[ωB97X-D3(BJ)] gaseous Ga(tBu)2⁺, singlet, cation of: bis(tert-butyl)gallium: zero-point energy = 6.615 eV
[ωB97M-V with measured sublimation enthalpies and rev-vdW-DF2's formation energy of the solid] reaction 2 Ni(Me-amd)2(g) + 1/2 Si2H6(g) → Ni2Si(s) + 4 CH3CHNCH3(g) + 4 HCN(g) + 7/2 H2(g), Me-amd: N,N'-dimethylacetamidinate (remark: this method missed its lab check): reaction enthalpy at 298 K = 1.91 eV
[ωB97M-V//ωB97X-D3(BJ)] exchange reaction MoOCl₃(g) + Si₂H₆(g) → MoH(O)Cl₂(g) + SiH₃SiH₂Cl(g) (remark: not checked against measurements): activation enthalpy at 298 K (from separated reactants, doublet path) = 51.0 kJ/mol
[DFT-r2SCAN] melt-quenched amorphous InGaZnO₄ (quench rate 3 K/ps), In atom (neighbours O at 2.07, 2.15, 2.16, 2.24 and 2.38 Å; nearest metal Zn at 3.00 Å; 4.3 Å from the defect) at an O vacancy (charge +1; the missing O was bonded to 3 In and 1 Zn; nearest metals In at 2.1 Å, Zn at 2.2 Å, In at 2.6 Å, In at 3.1 Å and In at 3.3 Å) (remark: not checked against measurements; a learned potential made the glass; it may ionize in a larger cell; this method's Ga and In couplings were 30 to 70% too small in two measured radicals; the isotropic part lacks core polarization; this form is never the stable one in HSE06): isotropic ¹¹⁵In hyperfine coupling = 259 MHz, principal ¹¹⁵In hyperfine value (smallest in size) = 259 MHz, principal ¹¹⁵In hyperfine value (middle in size) = 259 MHz, principal ¹¹⁵In hyperfine value (largest in size) = 261 MHz
[ωB97M(2)//PBE0-D3(BJ)] gas-phase reaction GaH2(NEtMe) → GaH3 + MeN=CHMe (remark: not checked against measurements): reaction enthalpy at 298 K = 129.8 kJ/mol
[DFT-r2SCAN] β-Ca (remark: not checked against measurements; the lattice has imaginary phonons at 295 K in one or more functionals): share of the projected density of states at the Fermi level (Ca s orbitals) = 9 %, share of the projected density of states at the Fermi level (Ca p orbitals) = 50 %, share of the projected density of states at the Fermi level (Ca d orbitals) = 41 %
[DFT-r2SCAN] CuAl₂ in I4/mcm, unsupported Ø 1.91 nm nanowire with [001] axial orientation, made, periodic Al₆₄Cu₃₂ cell of 96 atoms, current parallel to the wire, at 300 K (remark: not checked against measurements; the k-mesh may miscount a channel): ballistic conductance (Fermi level shifted by -0.2 eV) = 18.8 G₀, ballistic conductance (Fermi level shifted by -0.1 eV) = 21.4 G₀, ballistic conductance (Fermi level shifted by +0.1 eV) = 26.0 G₀, ballistic conductance (Fermi level shifted by +0.2 eV) = 26.5 G₀
[scalar-relativistic r2SCAN] Se + Te system (two neutral atoms in free space), lowest-energy electronic solution found, interaction potential in units of the bare nucleus–nucleus Coulomb energy (remark: not checked against measurements): screening function (2.2 Å apart) = -0.000276